Calculated properties

crystal, symmetry, functional, mean ΔE_RPA for complete H₂ loss [eV per molecule]
LiFeAlH6, P31c, the RPA on a reaction (on r²SCAN's orbitals), 0.42